First-principles data

## orthorhombic Ge2CO6 in #21, on the lattice of Si2CO6
HSE06@PBE results
calculated band gap: 5.98 eV